Simulation summary

Calculations on H transfer from adsorbed CH₃CH(CH₃)OH to the surface, leaving adsorbed CH₃CH(CH₃)O, on Rh(111) already bearing 1.9 MeCp ligands per square nanometer (1.57 nm² cell) with rev-vdW-DF2 yield an O-H bond length in the transition state (breaking bond) of 1.53 angstrom, a magnitude of the imaginary vibrational wavenumber at the saddle point, slab kept rigid of 466 1/cm, a net atomic Bader charges summed over the adsorbate in the transition state of -0.33 e and a change in forward activation energy on including zero-point energy of -0.22 eV.
With HSE, we obtain for a pair made of a S-on-N substitution and a Li-on-Ga substitution (S_N–Li_Ga) in α-gallium mononitride (charge 0, spin 1/2, about Cs symmetry, nucleus: Ga with 4 N at 1.94 to 1.95 Å, 3.52 Å from the atom with the most spin) a ⁶⁹Ga quadrupolar coupling constant C_Q of 1.98 MHz, a quadrupolar asymmetry parameter η_Q of 0.83, a net unpaired spin inside the atomic Voronoi polyhedron of -0.002 electrons, a local s-channel spin population (PAW-sphere projection) of -0.001 electrons and a p-orbital spin population in the atom's PAW sphere of -0.001 electrons.
With r2SCAN+rVV10 on rescaled r2SCAN geometries, we obtain for O trapped at a vacancy of N in tantalum nitride Ta₅N₆ (space group P6₃/mcm, #193) (O next to 5 Ta and 1 N) (remark: not checked against measurements; the real crystal is probably full of vacancies, unlike this ideal one) a vacancy trapping energy of interstitial oxygen neglecting zero-point energy (positive when trapping is favorable) of 4.52 eV and a trapping energy of interstitial oxygen at the vacancy (positive if trapping is favourable, including r2SCAN zero-point energy) of 4.56 eV.
Calculations on a pair made of an O self-interstitial and a Si-on-Zr substitution (Oᵢ–Si_Zr) in monoclinic zirconium oxide (space group P2₁/c, #14) (charge +1, spin 1/2, about C1 symmetry, nucleus: O with 1 Si at 1.78 Å and 2 Zr at 2.10 to 2.22 Å, 2.3 Å from the atom with the most spin) with r2SCAN on HSE06 geometries yield a ¹⁷O nuclear quadrupole coupling e²Qq/h of -2.74 MHz and a net unpaired spin inside the atomic Voronoi polyhedron of 0.101 electrons.
Calculations on B on Si's site with added H near the interface of SiO2 on Si0.75Ge0.25(001) strained to Si (3.5 Å into the Si0.75Ge0.25 from interface 1) with TASK (remark: one site in one model; one charge is only metastable; its depth differs with its charge; the same calculation in HSE06 missed its lab check) yield an E_t − E_v (-1/-2), Si₀.₇₅Ge₀.₂₅ of 1.36 eV.
With r²SCAN, we obtain for Zn diffusion along the Σ3 (111)[1-10] symmetric tilt grain boundary in fcc Cu (remark: this method missed its lab check) a diffusion activation energy along [1-10], including any defect formation of 1.88 eV, a diffusion activation energy along [11-2], including any defect formation of 1.88 eV, a change in diffusion activation energy from bulk to boundary (direction of lowest activation energy) of -0.03 eV and an activation energy in the easiest direction minus the bulk value, plus the segregation energy of -0.03 eV.
With PBEsol on rescaled r2SCAN geometries, we obtain for an extra O atom in amorphous Ni55W45 (in one cell, at the highest saddle of the easiest endless path, with nearby atoms Ni 1.85, W 2.01, W 2.10, W 2.25 Å away, without zero-point energy) (remark: not checked against measurements; a cell of the glass isn't fully settled; the settled glass's own saddles weren't calculated, which makes the barrier unsure; for H in metallic glasses such barriers are mostly above the measured ones; a learned potential made the glass) an overall activation barrier per atom for permeation from triplet O₂ in the gas phase of -0.51 eV.
Calculations on P on Ta's site in ferroelectric LiTaO3 (space group R3c) (with the pure elements as reservoirs) with r2SCAN with HSE06 band edges (remark: not checked against measurements) yield a formation energy (E_F = E_g/2) of 4.96 eV and an energetically most favorable charge state, Fermi level halfway between VBM and CBM of 0.00 e.
Calculations on dissolved Mg in divanadium nitride (space group P-31m, #162) (rich limits set by the pure elements or spontaneous vacancies, ignoring other compounds) with PBEsol on r2SCAN geometries (remark: the same calculation in r2SCAN missed its lab check) yield an equilibrium activation energy Q for diffusion via V vacancies in the V-rich limit, measured from its lowest-energy site of 5.58 eV and an activation energy for V-vacancy-mediated diffusion at equilibrium under N-rich conditions, referenced to the most stable site of 3.89 eV.
With binary-encounter-Bethe (BEB) theory on G0W0 levels//ωB97X-D3(BJ), we obtain for gaseous Cr(CO)5(CNMe) (name: pentacarbonyl(methyl isocyanide)chromium) (remark: not checked against measurements) a total EI cross section (50 eV) of 23.5 Å², a total EI cross section (70 eV) of 26.0 Å², a total EI cross section (100 eV) of 26.4 Å², a total EI cross section (200 eV) of 22.4 Å², a total EI cross section (500 eV) of 13.9 Å² and a total EI cross section (1000 eV) of 8.61 Å².
With rev-vdW-DF2//r2SCAN+rVV10, we obtain for the etch step CF3I(g) → CF3 (near the surface, with no covalent bond to it) + I (on 2 Ni) (CF3I breaking its C-I bond) on clean NiO(100) (1.38 nm² cell) (remark: not checked against measurements; a structure isn't fully relaxed; its electronic state is in doubt; no Hubbard U) an activation barrier relative to the adsorbed state of 0.76 eV, a ΔE_TS (relative to the separated reactants) of 0.24 eV and a maximum energy climb along the reaction path, from any state to a later one of 0.77 eV.
With PBEsol on r2SCAN geometries, we obtain for Sn diffusion via vacancies in molybdenum monocarbide (space group P-6m2, #187) (on Mo's site, paired with a vacancy of Mo) (remark: not checked against measurements; activation energies built on it missed their lab check) a migration barrier within the (001) plane of 4.08 eV, an upper bound on the migration barrier for three-dimensional diffusion of 4.22 eV and an energy of the highest solute–vacancy exchange transition state above the lowest-energy solute–vacancy pair of 1.96 eV.
Calculations on HfCp(NMe2)3 adsorbed on bare β-Si3N4(0001) (coverage 0.67 per nm², intact) with r2SCAN+rVV10 (remark: partly dissociated, with a bond stretched by over 18%; the surface is metastable, as it has a lower form; at best metastable, as a reacted form is lower in r2SCAN+rVV10) yield a substrate deformation energy E_def,sub of 3.38 eV, an adsorbate strain energy (distortion/interaction analysis) of 7.64 eV, an interaction energy of adsorbate and substrate frozen in their adsorbed geometries of -16.89 eV and a non-local van der Waals contribution to the adsorption energy of -1.20 eV.
Calculations on a vacancy of In next to interstitial F in bixbyite In2O3 (space group Ia-3) (on the In site with 6 O neighbours at a mean 2.19 Å, net spin 1 μB at charge -1 and 0 μB at charge -2) with HISS (remark: one charge is never the lowest (negative U); the same atoms are lower as another defect; a lower electronic state was found; it has rearranged away from the named sites; such values missed their lab check) yield a Franck–Condon shift d_FC in charge state -2, from the geometry of charge state -1 of 3.30 eV.
Calculations on an O atom (of a hydroxyl; neighbours In at 2.21 Å (which has 6 O), In at 2.24 Å (5 O), In at 2.37 Å (6 O); H at 0.992 Å; 0.99 Å from the defect) at interstitial H (charge +1; as a hydroxyl; nearest metals Ga at 2.5 Å, In at 2.6 Å, In at 2.6 Å, In at 2.9 Å and In at 3.1 Å) in amorphous mixed oxide of indium, gallium and zinc in the atomic proportions 5:1:3 (1 eV broadening, energy scale calibrated to ZnO's measured peak) with LAK with a full core hole on r2SCAN geometries (remark: not checked against measurements; a learned potential made the glass) yield a σ_peak (O K-edge absorption, 1st of 3 peaks) of 1.00 Mb, an O K-edge XANES peak height (absolute cross section, 2nd of 3 peaks) of 1.05 Mb and an O K-edge XAS peak height (absolute cross section, 3rd of 3 peaks) of 0.41 Mb.
With LAK on r2SCAN geometries, we obtain for an O atom (bonded to 2 In and 1 Zn at 1.91 to 2.14 Å) in amorphous mixed oxide of indium, gallium and zinc in the atomic proportions 10:1:1 (defect-free, quenched sample 6) (remark: such values missed their lab check; a learned potential made the glass) a ¹⁷O NMR quadrupolar coupling parameter C_Q of -2.66 MHz.
Calculations on an ordered monolayer of the carboxylic acid C7HF5O2 (R-COOH → RCOO* + ½ H2, R = pentafluorophenyl) on bare (110)-oriented tungsten surface with r2SCAN+rVV10 on rev-vdW-DF2 geometries (remark: not checked against measurements; a small difference, which magnifies errors; at one density or more, a carboxylate has bent over, and binds through its carbon too) yield a reaction energy ΔE_r per molecule inserted into the monolayer (from 2.83 to 3.54 molecules/nm², negative if downhill) of -3.3 eV and a reaction energy ΔE_r per molecule inserted into the monolayer (from 3.54 to 4.04 molecules/nm², negative if downhill) of -3.1 eV.
With rev-vdW-DF2//r2SCAN+rVV10, we obtain for the reaction HCl(g) → HCl(surface, split or whole) on HCl-covered rutile GeO₂(110) (0.9 HCl/nm², initially bare) (1.07 nm² cell) (remark: not checked against measurements; sensitive to the slab's thickness) an average ΔE of reaction over the coverage range from zero to the present coverage of -1.58 eV.
With r2SCAN+rVV10, we obtain for the reaction SiHCl3(g) → SiHCl2* + Cl* (dissociative adsorption; SiHCl2 goes to the Ge atom and Cl to the Sn atom) at the two atoms of one dimer (bare Ge and bare Sn) on otherwise H-covered Ge(001)-2×1 (2.56 nm² cell) a d_Si-Ge (new bond, final state) of 2.37 angstrom and a d_Cl-Sn (new bond, final state) of 2.37 angstrom.
Calculations on the aqueous cleavage of the Si-O bond of Si(OH)3-OGe(OH)3 (a cluster model of SiGe's oxide) by F⁻ with NH4⁺ (3 further explicit waters, etchant at 1 mol/L, its parts already together, associative path) with r2SCAN-D4/SMD//B3LYP-D4 (remark: this method missed its lab check; the change with temperature is unreliable) yield a base-10 logarithm of the per-bond Eyring rate in s⁻¹ at 80 °C and a pre-associated etchant concentration of 1 mol L⁻¹ of 6.3.
With r²SCAN, we obtain for a pair made of an O self-interstitial and a Zr-on-Y substitution (Oᵢ–Zr_Y) in cubic yttrium(III) oxide (space group Ia-3, #206) (charge +1, C1 symmetry, atom: the defect's O, with 1 O, 1 Zr and 2 Y as neighbours) a maximum eigenvalue of the atom's 3×3 on-site Hessian block (all other atoms frozen) of 27.7 eV/Å², an on-site force constant along the intermediate principal axis (all other atoms fixed) of 13.5 eV/Å² and a minimum principal value of the onsite force-constant tensor Φ_ii (all other atoms clamped) of 4.86 eV/Å².
With r²SCAN, we obtain for Na on Al's site at the threading mixed (a+c) dislocation in AlN (space group P63mc) (Burgers vector 1/3⟨11-23⟩, line along [0001], glide plane (1-100), lowest core structure found, one defect per 10.0 Å of line) (remark: this method missed its lab check in Si; may not be converged with the cell's size) a binding energy to the dislocation (positive = attractive) at a Fermi level 0.9 eV above the VBM of 4.42 eV and a binding energy to the dislocation (positive = attractive) at a Fermi level 3.58 eV above the VBM of 2.85 eV.
Calculations on the reaction AlCl3(g) → AlCl2* + Cl* (dissociative adsorption; the two halves go to the two atoms of one dimer) at whichever two nearby dimer atoms give the lowest path (bare Si and bare Si) on clean 2×1-reconstructed Si(001) (2.36 nm² cell) with r2SCAN+rVV10 yield a zero-point energy correction to the adsorption energy before reaction of 0.03 eV and a zero-point-energy change from the separated reactants to the product of 0.04 eV.
With RPBE, we obtain for Y at the Σ19 (116)[1-10] symmetric tilt grain boundary in bcc Mo (one solute atom per 0.61 nm²) (remark: only its sign in r2SCAN was checked against measurements) a free-surface minus interface segregation energy per solute atom (Rice-Wang, negative = embrittling), with the most stable site on either fracture surface of -0.74 eV.